DFT results

Compound, Symmetry, Functional, Result
Ba8P5At, I-4, r²SCAN+rVV10, mean Bader basin volume (Ba) 28.8 Å³; mean Bader basin volume (P) 41.1 Å³; mean Bader basin volume (At) 48.0 Å³
Sr6In2O, Fm-3m, DFT (r2SCAN), mean Bader basin volume (Sr) 24.2 Å³; mean Bader basin volume (In) 65.5 Å³; mean Bader basin volume (O) 16.8 Å³